Calculated properties

tetragonal ordered BeSe<sub>0.5</sub>Te<sub>0.5</sub> (I-42d) (+1.5% (100) biaxial strain) was studied in B3PW91, where its computed band gap equals 3.31 eV.
trigonal calcium magnesium vanadium iodide CaMgVI<sub>6</sub> (P312) (+2% (0001) biaxial strain) was studied in r2SCAN+rVV10, where its net magnetic moment μ equals 0.33 Bohr magnetons per atom.